In2Sn5 in Immm, (100) surface, 8.5 Å film by HSE06 hybrid DFT (remark: doubtful: it includes the strain energy of another functional's geometry) => surface energy σ 0.32 J m-2